| Crystal | Space group | Functional | Remark | Ca3Zn11–Ba3Zn11 mixing energy (Immm endmembers as reference) [meV per atom] |
|---|---|---|---|---|
| Ba2CaZn11 | Immm | DFT-PBEsol | doubtful: the cell and its end members may not have kept one structure | 9.872 |